Calculated properties

## Ge6SiC(010) in #8, 5.6 Å thick film
DFT-HSE06 results
remark: doubtful: it includes the strain energy of another functional's geometry
surface energy γ: 0.92 J/m²

## PdPtGe (palladium platinum germanide) in #119, (100) surface plane, 4.0 Å thick film
DFT-r2SCAN results
surface energy γ: 1.31 J/m²

## Ba2HfSe4 (barium hafnium selenide) in #11, Va_Se^0 (site 1 of 3), 28-atom supercell, referenced to the pure elements
DFT-HSE06 results
remark: doubtful: it includes the strain energy of another functional's geometry
defect formation energy: 4.67 eV

## GdP in Fm-3m, (001) surface, 11.3 Å film
DFT-PBEsol results
work function Φ: 3.96 eV

## Fe5Co3B8 (iron cobalt boride) in #25, C_B (site 6 of 8), C doping level: 6.25%
PBEsol+DMFT results
maximum dynamically screened moment of a d shell in the paramagnetic state: 0.765 μB
maximum short-time (τ = 0) d-shell moment: 1.827 μB

## IrRhNi2 intermetallic in #119
r²SCAN+rVV10 results
electronic DOS in a window of about ±0.2 eV centered on the Fermi energy: 1.224 states/eV per atom
average Fermi velocity: 3.105 10⁵ m/s

## TiAu4 intermetallic in #87, (100) surface plane, 9.7 Å thick film
MS-B86bl results
remark: doubtful: it includes the strain energy of another functional's geometry
surface energy γ: 1.69 J/m²

## cubic Laves phase ScNi2, Ti_Sc, 1 of 8 replaced
DFT-PBEsol results
electronic DOS in a window of about ±0.4 eV centered on the Fermi energy: 0.854 states/eV per atom

## MnFe4Co2 intermetallic in #42, Ru_Fe (next to 6 Fe and 2 Mn), Ru doping level: 25%
DFT-PBEsol results
remark: doubtful
electronic DOS in a window of about ±0.4 eV centered on the Fermi energy: 1.089 states/eV per atom
spin polarization near the Fermi level: -30.77 %
total spin magnetic moment of the cell: 9.678 μB
largest single-site spin moment (m_max): 2.618 μB

## Ti6MnP2 (titanium manganese phosphide) in #189, (10-10) surface plane, 11.7 Å thick film
DFT-PBEsol results
surface energy γ: 2.01 J/m²

## cesium hexabromouranate(IV) in #225
PET-OMat-S (machine-learned potential) results
ΔHf: -1.79 eV atom⁻¹

## CaWO4 in C2/c, Sb substituting for W, 1 in 4
PBE0 results
calculated largest energy gap near the Fermi level: 4.689 eV
calculated E_gap (HOMO-LUMO): 0.000 eV
total spin magnetic moment of the cell: 1 μB
largest single-site spin moment (m_max): 0.256 μB

## lithium carbodiimide(100) in #139, 3.7 Å thick film
DFT (LDA) results
remark: doubtful: it includes the strain energy of another functional's geometry
surface energy γ: 0.44 J/m²

## Pb3S2Se(100) in #71, 8.4 Å thick film
DFT (LDA) results
CBM depth below vacuum: 3.69 eV

## Ag2HgBr4 in I-42m, neutral Br-on-Hg antisite, 35-atom cell
r²SCAN+D4 results
calculated largest energy gap near the Fermi level: 1.595 eV
calculated E_gap (HOMO-LUMO): 0.075 eV

## Hf4CuZn in P4/mmm, (110) surface, 6.7 Å film
DFT-r2SCAN results
calculated energy gap: 0.00 eV

## Ta6FeGa2 intermetallic in #189
SevenNet-l3i5 (machine-learned potential) results
bulk modulus B: 161 GPa

## Ga4AlN3P2 in #5, Zn_Ga (4-fold site), 1 of 12 replaced
PET-OMat-S (machine-learned potential) results
substitution energy E_sub: 0.99 eV

## Cu2HgGeSe2Te2 in Fmm2, (110) surface, 14.9 Å film
DFT-PBEsol results
surface energy γ: 0.44 J/m²

## MgAlNO in #29
DFT-PBEsol results
bulk modulus B: 153 GPa

## W2Mo3S9Se, neutral S vacancy (site 6 of 9) in a sheet, 30-atom cell
optPBE-vdW results
remark: doubtful
ionization potential (IP): 5.82 eV

## LaYMo2O8 in I-4m2
r²SCAN+rVV10 results
magnetic moment: 0.17 μ_B/atom

## BaAgI3 (barium silver iodide) in #12
optB88-vdW results
electron effective mass m*: 0.29 m_e

## Ti2WNi in P4/mmm, (110) surface, 8.8 Å film
DFT-r2SCAN results
average nearest-neighbor distance ⟨dNN⟩: 2.547 Å
slab thickness between the outermost nuclei: 6.501 Å
minimum nearest-neighbour distance: 2.463 Å